Calculated properties

HfNbN in P4/nmm; HSE; theoretical VBM–CBM gap 0.0 eV
C18H12Cl4 in #2; LC-ωPBE; theoretical VBM–CBM gap 6.5 eV